DD-r²SCANH predicts that AlO3Sc (space group R3c) has a lowest direct band-to-band transition energy minus band gap in DD-r2SCANH of 0.16 eV.
DD-r²SCANH with spin-orbit coupling predicts that Ga2I3Tl (space group P2_1/m) has a lowest direct band-to-band transition energy minus band gap in DD-r2SCANH of 0.00 eV.